Within DD-PBE0 on HSE06 geometries, Ga on As's site next to interstitial H in zinc-blende GaAs (space group F-43m) (charge 0, spin 1/2, about Cs symmetry, nucleus: As with 4 Ga at 2.43 to 2.46 Å, 3.87 Å from the atom with the most spin) is found to have a quadrupole coupling eQVzz/h of ⁷⁵As of 16.4 MHz and a net spin on the atom (in its Voronoi cell) of 0.059 electrons.